First-principles data

| Compound | Space group | Case | Theory | Energy of formation [eV] |
|---|---|---|---|---|
| ZnBe3Se4 | No. 215 | neutral selenium vacancy defect, Se-rich | DFT (r2SCAN) | 4.31 |
| Cs2HgTe | No. 225 | neutral tellurium vacancy defect, Te-rich | r²SCAN+rVV10 | 3.64 |